Calculated properties

According to r²SCAN+rVV10, HgCTe (Pmma) has an E$_{form}$ of 0.89 eV atom⁻¹.
According to r2SCAN, Mn$_{6}$LaGe$_{6}$ (Cmmm) has an E$_{form}$ of -0.24 eV atom⁻¹.
At the r2SCAN level, InSiSe$_{3}$ (P$\bar{3}$1m) shows an E$_{form}$ of -0.62 eV atom⁻¹.
At the HSE06+D3 level, PdAsS (Pbcn) shows an E$_{form}$ of -0.43 eV atom⁻¹.